Computed values

Task: estimate the N12 result for a (100)-oriented surface of FePt3 in I4/mmm (3.9 Å film).
Answer: density of states within about 0.2 eV of the Fermi energy 1.328 states/eV per atom, spin polarisation near the Fermi level -46.92 % and maximum site-projected spin moment 3.111 μB

Task: estimate the GGA-PBEsol result for ordered Ga0.5Al0.5Sb in R3m.
Answer: theoretical width of the largest electronic gap close to E_F 0.436 eV and theoretical energy gap between occupied and unoccupied states 0.436 eV

Q: What does HISS give for a (100)-oriented surface of LaYBi in P4/nmm (4.6 Å film) (remark: doubtful: it includes the strain energy of another functional's geometry)?
A: The surface energy per unit area is 0.9 J m⁻².

Q: What does GGA-PBEsol give for a S-on-Te substitution in a sheet of ScTeI (1 in 12) (remark: doubtful)?
A: The VBM depth below vacuum is 5.2 eV.